| formula | case | method | remark | result |
|---|---|---|---|---|
| amorphous TaC with one added Ir atom | relaxed from the largest voids, mean over sites | r2SCAN meta-GGA | not checked against measurements; a learned potential made the glass; the glass settled further at some sites | solution energy (against bulk Ir) -0.74 eV |
| an extra Sn atom in hydrogenated amorphous silicon carbonitride (SiCN:H) with 39% H | charge +1, Fermi level at mid-gap, mean over cells' lowest sites | DD-PBE0 on r²SCAN geometries | not checked against measurements; the glass is a bond-switching model | solution energy (against a free Sn atom) -0.53 eV |